- hexagonal Ca4ZnAl2Si3Te2 [#194], temperature: 300: r²SCAN (remark: without scattering by electrons; metallic, and in good metals electrons carry most of the heat; the lattice part leaves out scattering by electrons, so may be too high) maximum directional lattice thermal conductivity at 300 K from the Boltzmann transport equation with r2SCAN 5.66 W/mK, isotropic average of the lattice thermal conductivity tensor at 300 K without isotopic disorder (phonon Boltzmann equation, r2SCAN meta-GGA) 4.81 W/mK, lattice thermal conductivity along the a axis at 300 K from the Boltzmann transport equation with r2SCAN 5.66 W/mK, κ_lat,b (300 K, BTE, r2SCAN) 5.66 W/mK, c-axis lattice thermal conductivity at 300 K from the Boltzmann transport equation with r2SCAN 2.61 W/mK
- cubic La3Ag3Bi4 [#220], temperature: 300: r²SCAN maximum directional lattice thermal conductivity at 300 K from the Boltzmann transport equation with r2SCAN 1.45 W/mK, isotropic average of the lattice thermal conductivity tensor at 300 K without isotopic disorder (phonon Boltzmann equation, r2SCAN meta-GGA) 1.45 W/mK, proportion of heat-carrying phonon scattering due to four-phonon interactions in an r2SCAN BTE calculation at 300 K 5.2 %, MFP below which phonons contribute 50% of κ_lat at 300 K (r²SCAN, BTE) 32.0 nm, lattice thermal conductivity along the a axis at 300 K from the Boltzmann transport equation with r2SCAN 1.45 W/mK, κ_lat,b (300 K, BTE, r2SCAN) 1.45 W/mK
- tetragonal Nb2Co2InSb [#115], temperature: 300: r2SCAN+rVV10 maximum directional lattice thermal conductivity at 300 K from the Boltzmann transport equation with r2SCAN 19.32 W/mK, isotropic average of the lattice thermal conductivity tensor at 300 K without isotopic disorder (phonon Boltzmann equation, r2SCAN meta-GGA) 19.11 W/mK, proportion of heat-carrying phonon scattering due to four-phonon interactions in an r2SCAN BTE calculation at 300 K 3.5 %, MFP below which phonons contribute 50% of κ_lat at 300 K (r²SCAN, BTE) 50.3 nm, lattice thermal conductivity along the a axis at 300 K from the Boltzmann transport equation with r2SCAN 19.32 W/mK, κ_lat,b (300 K, BTE, r2SCAN) 19.32 W/mK
- monoclinic ZnGa2SnN4 [#7], temperature: 300: r²SCAN maximum directional lattice thermal conductivity at 300 K from the Boltzmann transport equation with r2SCAN 66.73 W/mK, isotropic average of the lattice thermal conductivity tensor at 300 K without isotopic disorder (phonon Boltzmann equation, r2SCAN meta-GGA) 68.59 W/mK, proportion of heat-carrying phonon scattering due to four-phonon interactions in an r2SCAN BTE calculation at 300 K 3.7 %, MFP below which phonons contribute 50% of κ_lat at 300 K (r²SCAN, BTE) 488.7 nm, lattice thermal conductivity along the a axis at 300 K from the Boltzmann transport equation with r2SCAN 60.56 W/mK, κ_lat,b (300 K, BTE, r2SCAN) 60.68 W/mK